Formula, Symmetry, Theory, Result
Ag2BaF4, I4_1/a, r2SCAN, mean net atomic charge of Ag from Bader analysis 0.71 e; mean net atomic charge of Ba from Bader analysis 1.72 e; mean net atomic charge of F from Bader analysis -0.79 e
Rb2CmO3, C2/m, r2SCAN, mean net atomic charge of Rb from Bader analysis 0.81 e; average QTAIM charge on Cm 2.18 e; mean net atomic charge of O from Bader analysis -1.27 e
In2La3Mg, P4/mmm, r2SCAN, mean net atomic charge of La from Bader analysis 1.07 e; mean net atomic charge of Mg from Bader analysis -0.54 e; mean net atomic charge of In from Bader analysis -1.34 e
ScZn, Pnma, r2SCAN, mean net atomic charge of Sc from Bader analysis 1.39 e; mean net atomic charge of Zn from Bader analysis -1.39 e
GaMgNiSc, F-43m, r2SCAN, mean net atomic charge of Sc from Bader analysis 1.43 e; mean net atomic charge of Mg from Bader analysis 1.57 e; mean net atomic charge of Ni from Bader analysis -1.49 e; mean net atomic charge of Ga from Bader analysis -1.51 e
Ir2Ni2P3Y2, I-4m2, r2SCAN, mean net atomic charge of Y from Bader analysis 1.79 e; mean net atomic charge of Ni from Bader analysis -0.23 e; mean net atomic charge of Ir from Bader analysis -0.52 e; mean net atomic charge of P from Bader analysis -0.69 e
ScRhPdGa, I-4m2, r2SCAN, mean net atomic charge of Sc from Bader analysis 1.59 e; mean net atomic charge of Rh from Bader analysis -0.97 e; mean net atomic charge of Pd from Bader analysis -0.84 e; mean net atomic charge of Ga from Bader analysis 0.22 e
C4H12Cl3CuN2, C2/c, r2SCAN+rVV10, mean net atomic charge of N from Bader analysis -1.11 e; mean net atomic charge of H from Bader analysis 0.23 e; mean net atomic charge of Cu from Bader analysis 0.57 e; mean net atomic charge of C from Bader analysis 0.27 e; mean net atomic charge of Cl from Bader analysis -0.72 e
AgHf4Pd, P4/mmm, r2SCAN, mean net atomic charge of Pd from Bader analysis -1.49 e; mean net atomic charge of Ag from Bader analysis -1.15 e
In3La2, Fdd2, r2SCAN, mean net atomic charge of La from Bader analysis 1.30 e; mean net atomic charge of In from Bader analysis -0.86 e
Ag4Au4Mg, I4/mmm, r2SCAN, mean net atomic charge of Mg from Bader analysis 1.61 e; mean net atomic charge of Ag from Bader analysis -0.02 e; mean net atomic charge of Au from Bader analysis -0.38 e
Co6F7O5, P1, r2SCAN+U, mean net atomic charge of Co from Bader analysis 1.72 e; mean net atomic charge of O from Bader analysis -1.02 e; mean net atomic charge of F from Bader analysis -0.74 e